First-principles data

## Gd3NTe3 in Pnma, #62
DFT (r2SCAN) results
shear modulus: 23 GPa
Young's modulus: 60 GPa

## Ge7O48PdV16 in P-1, #2
r2SCAN+U results
shear modulus: 89 GPa
Young's modulus: 230 GPa

## PSSi2TaZr in P4/nmm, #129
DFT (r2SCAN) results
shear modulus: 106 GPa
Young's modulus: 259 GPa

## Cr3Nb9S16 in C2/m, #12
DFT (r2SCAN) results
shear modulus: 59 GPa
Young's modulus: 147 GPa

## CdRh2S4 in Fd-3m, #227
DFT (r2SCAN) results
shear modulus: 38 GPa
Young's modulus: 103 GPa

## Co7Ni3 in Amm2, #38
DFT (r2SCAN) results
shear modulus: 104 GPa
Young's modulus: 269 GPa

## HoNi4In in F-43m
DFT (r2SCAN) results
shear modulus: 61 GPa
Young's modulus: 162 GPa

## Fe7Al in I4/mmm
DFT (r2SCAN) results
shear modulus: 68 GPa
Young's modulus: 180 GPa